Within r2SCAN+D3(BJ), trigonal TaMoCSe2 in P3m1 (remark: without LO-TO splitting) is found to have a highest zone-center phonon of 628 cm-1.
Within r2SCAN+D3(BJ), GaAlSeS in P3m1 (-3% biaxial strain in the (0001) plane) is found to have an energy relative to the unstrained cell of 19.10 meV/atom and a mean in-plane stress, positive in tension of -4.556 GPa.
Within WC, tetragonal ScRuGa5 in P4/mmm is found to have a volume of 17 Å³/atom.
tetragonal ordered Hg0.2Zn0.8Te in I-4m2 (sheared by +2.4% between the [100] and [001] axes) was studied in HSE06 (remark: without LO-TO splitting), where its highest zone-center phonon equals 195 cm-1.